* tetragonal NbMnAl2 (P4/mmm): r²SCAN + SOC μ_orb of Mn (spins ∥ c) 0.021 μB, μ_orb of Mn (spins ∥ a) 0.013 μB
* monoclinic SrIrVO6 (C2): r2SCAN meta-GGA principal component of the electric field gradient at the iridium site 6.54 ×10²¹ V/m², Ir-site field-gradient asymmetry parameter 0.60, abs(CQ) for Ir 129 MHz, highest-frequency Ir NQR line 68.2 MHz
* MgCoGe (P4/nmm): r²SCAN + SOC magneto-crystalline anisotropy energy density K_MCA -0.0092 MJ/m³, E_MCA -0.0026 meV per magnetic atom
* orthorhombic BaEuSn (Pnma): r²SCAN+U ΘCW -66 K